Simulation summary

sX-LDA run on hafnium tin sulfide (HfSnS4) in C2/m, No. 12 finished: calculated Eg^dir = 1.260 eV
HSE run on BaNbO6PbSc in R3, No. 146 (remark: doubtful) finished: electron band mass = 0.79 mₑ
GGA-PBEsol run on MgAuF5 in P-1 finished: VRH shear modulus G = 19.65 GPa, Hill-averaged Young's modulus = 49.43 GPa, Voigt-Reuss-Hill Poisson ratio ν_VRH = 0.258, polycrystalline P-wave velocity = 3.332 km/s, polycrystalline transverse sound velocity = 1.904 km/s
HSE run on Ga2OS5Si2 in Cm, No. 8 finished: calculated band gap = 2.03 eV
GGA-PBEsol run on Hf2TaVCr8 intermetallic in P-4m2, No. 115 finished: incompressibility = 228 GPa
r²SCAN+D3(BJ) run on C4H4O2 in P-1, No. 2, pressurized to 1 GPa finished: lowest zone-center optical phonon frequency (negative if imaginary) = 78.15 cm⁻¹
r²SCAN+D3(BJ) run on hafnium tantalum selenide (Hf2TaSe6) in R-3, No. 148, under biaxial strain of -0.8% in the (0001) plane finished: relative change in the (0001) interplanar spacing = 0.336 %
vdW-DF2 run on PdRu6Sn4 in P3m1, at 6 GPa (remark: doubtful) finished: cell volume per atom = 18.0 Å3/atom
HLE17 run on BeZn4S3Se2 in R3m finished: hole conductivity effective mass (directional harmonic mean) = 0.520 mₑ
r²SCAN run on CHgN2 in R-3m, No. 166 (remark: doubtful) finished: hole conductivity effective mass (directional harmonic mean) = 0.693 mₑ
LDA run on Hf3Ga2 intermetallic in P4/mbm, No. 127 finished: formation enthalpy = -0.50 eV/atom
GGA-PBEsol run on PtCu intermetallic in C2, No. 5 finished: cell volume per atom = 13.4 Å3/atom
SevenNet-0 (machine-learned potential) run on lead tin selenide (Pb4Sn3Se7) in R3m, No. 160 finished: formation enthalpy = -0.52 eV/atom
r²SCAN run on Al2AsP in P-4m2, No. 115 finished: ΔE relative to the I-42d configuration = 3.689 meV/atom
r²SCAN run on Rh7In intermetallic in Fm-3m, No. 225 finished: density of states N(E) averaged over approximately EF ± 0.2 eV = 1.015 states/eV per atom
GGA-PBEsol run on rubidium strontium tin sulfide (Rb2SrSn2S4) in C2/m, No. 12, under biaxial strain of +2% in the (001) plane finished: electron band mass = 0.41 mₑ